Calculated properties

(100)-oriented β-ZrF4 surface, reaction Zr(HCOO)3* + F* → Zr vacancy + ZrF(HCOO)3(g) at a top Zr atom (originally bonded to 6 F), 1.54 nm² supercell
functional: HSE06-D3(BJ)//r2SCAN+rVV10
remark: not checked against measurements
ΔE_des of the etch product: 4.55 eV

fluorinated β-Ga2O3(010), with 11.6 F per nm², reaction Ga(C2H5)2* + F* → Ga vacancy + GaF(C2H5)2(g) at a top Ga atom (originally bonded to 3 F and 2 O), 1.37 nm² cell
functional: HSE06-D3(BJ)//r2SCAN+rVV10
remark: not checked against measurements; a state may be metastable; the surface is metastable, as it has a lower form
ΔE_des of the etch product: 3.32 eV

HfF4 in the amorphous phase, reaction Hf(PMe3)* + 4 F* → Hf vacancy + HfF4(PMe3)(g) at a top Hf atom (originally bonded to 6 F), 1.39 nm² supercell
functional: RPBE//r2SCAN+rVV10
remark: not checked against measurements; one site of one small amorphous model
ΔE_des of the etch product: 0.78 eV

ZnF2(110) + 1 ZnF2 unit, reaction Zn(acac)* + F* → ZnF(acac)(g) at the added Zn atom (originally bonded to 5 F), 1.65 nm² supercell
functional: r2SCAN+rVV10
remark: not checked against measurements
ΔE_des of the etch product: 2.95 eV

(10-14) surface of NiCl2, reaction Ni(TMEDA)* + 2 Cl* → Ni vacancy + NiCl2(TMEDA)(g) (TMEDA = tetramethylethylenediamine) at a top Ni atom (originally bonded to 5 Cl), 1.44 nm² supercell
functional: RPBE//r2SCAN+rVV10
remark: not checked against measurements
ΔE_des of the etch product: 0.15 eV

fluorinated w-ZnO(10-10) (11.9 F/nm²), reaction Zn(dmae)* + F* → Zn vacancy + ZnF(dmae)(g) (dmae = 2-dimethylaminoethoxide) at a top Zn atom (originally bonded to 4 F and 1 O), 1.34 nm² supercell
functional: HSE06-D3(BJ)//r2SCAN+rVV10
remark: not checked against measurements; the surface is metastable, as it has a lower form
ΔE_des of the etch product: 3.32 eV

surface-fluorinated monoclinic HfO2(-111) (F coverage: 18.3 atoms/nm²), reaction Hf(CH3CN)* + 4 F* → Hf vacancy + HfF4(CH3CN)(g) at a top Hf atom (originally bonded to already come out onto the surface, 6.3 Å from its site, and has 6 F), for a reconstructed variant of the surface, lateral cell area 1.31 nm²
functional: HSE06-D3(BJ)//r2SCAN+rVV10
remark: not checked against measurements; the surface has many rebuilt forms, and lower ones may exist; the surface is metastable, as it has a lower form
ΔE_des of the etch product: 3.00 eV

GaF3(01-12) (6-fold coordinated site), reaction GaCl2* + F* → Ga vacancy + GaFCl2(g) at a top Ga atom (originally bonded to 6 F), 2.01 nm² supercell
functional: HSE06-D3(BJ)//r2SCAN+rVV10
remark: not checked against measurements; a state may be metastable
ΔE_des of the etch product: 3.37 eV

fluorinated α-Al2O3(0001), with 15.3 F per nm², reaction Al(TMEDA)* + 3 F* → Al vacancy + AlF3(TMEDA)(g) (TMEDA = tetramethylethylenediamine) at a top Al atom (originally bonded to 3 O and 3 F), 1.37 nm² cell
functional: HSE06-D3(BJ)//r2SCAN+rVV10
remark: not checked against measurements; a state may be metastable
ΔE_des of the etch product: 2.84 eV

surface site with coordination number 5 on α-AlF3(01-12), reaction AlH3* → Al vacancy + AlH3(g) at a top Al atom (originally bonded to 5 F), 1.92 nm² supercell
functional: rev-vdW-DF2//r2SCAN+rVV10
remark: not checked against measurements
ΔE_des of the etch product: 3.41 eV

LaF3(0001), reaction La(en)* + 3 F* → La vacancy + LaF3(en)(g) (en = ethylenediamine) at a top La atom (originally bonded to 9 F), 1.33 nm² cell
functional: RPBE//r2SCAN+rVV10
remark: not checked against measurements
ΔE_des of the etch product: 2.40 eV

surface-fluorinated bixbyite Y2O3(111) (F coverage: 3.1 atoms/nm²), reaction Y(acac)3* → Y vacancy + Y(acac)3(g) at a top Y atom (originally bonded to 3 O and 3 F), 1.94 nm² supercell
functional: rev-vdW-DF2//r2SCAN+rVV10
remark: not checked against measurements; a state may be metastable
ΔE_des of the etch product: 5.37 eV

(001) surface of CuCl2, reaction Cu(PMe3)* + 2 Cl* → Cu vacancy + CuCl2(PMe3)(g) at a top Cu atom (originally bonded to 4 Cl), 1.67 nm² supercell
functional: r2SCAN+rVV10
remark: not checked against measurements; a lower magnetic state may exist; a state may be metastable
ΔE_des of the etch product: 2.49 eV

(100)-oriented β-ZrF4 surface, reaction ZrI* + 3 F* → Zr vacancy + ZrF3I(g) at a top Zr atom (originally bonded to 6 F), 1.54 nm² supercell
functional: ωB97M-V//r2SCAN+rVV10
remark: not checked against measurements
ΔE_des of the etch product: 3.42 eV

(10-14) surface of MgCl2, reaction Mg(NMe3)2* + 2 Cl* → Mg vacancy + MgCl2(NMe3)2(g) at a top Mg atom (originally bonded to 5 Cl), 1.56 nm² supercell
functional: rev-vdW-DF2//r2SCAN+rVV10
remark: not checked against measurements; a state may be metastable
ΔE_des of the etch product: 1.85 eV

(010) surface of YF3, reaction Y(hfac)2* + F* → Y vacancy + YF(hfac)2(g) at a top Y atom (originally bonded to 8 F), 1.66 nm² supercell
functional: ωB97M-V//r2SCAN+rVV10
remark: not checked against measurements; a state may be metastable
ΔE_des of the etch product: 5.84 eV

clean monoclinic HfO2(-111) surface, reaction Hf(CH3COO)4* + 4 H* (on O) → Hf vacancy holding 4 H + Hf(CH3COO)4(g) at a top Hf atom (originally bonded to 6 O), 1.31 nm² supercell
functional: r2SCAN+rVV10
remark: not checked against measurements; a state may be metastable; crowded by its periodic images; the last uptake includes an O atom's return to its site
ΔE_des of the etch product: 5.53 eV

CoCl2(10-14) + 1 CoCl2 unit, reaction Co* + 2 Cl* → CoCl2(g) at the added Co atom (originally bonded to 4 Cl), 1.49 nm² supercell
functional: r2SCAN+rVV10
remark: not checked against measurements
ΔE_des of the etch product: 1.41 eV